compound; symmetry; case; method; remark; ¹³⁹La isotropic hyperfine coupling constant [MHz]; lanthanum-139 axial hyperfine parameter b (with A∥ = a + 2b) [MHz]
hexagonal La2O3; P-3m1; Y on La's site next to Y on La's site, charge +1, spin 1/2, about Cs symmetry, nucleus: La with 7 O at 2.36 to 2.69 Å, 2.64 Å from the atom with the most spin; DD-PBE0 on HSE06 geometries; the isotropic part lacks core polarization; -14.4; -1.10
monoclinic HfO2; P21/c; La on Hf's site next to Y on Hf's site, charge -1, spin 1/2, about C1 symmetry, nucleus: La with 7 O at 2.24 to 2.44 Å, part of the defect, 2.3 Å from the atom with the most spin; DD-PBE0 on HSE06 geometries; "this charge is never the stable one; the isotropic part lacks core polarization"; 170; 53.8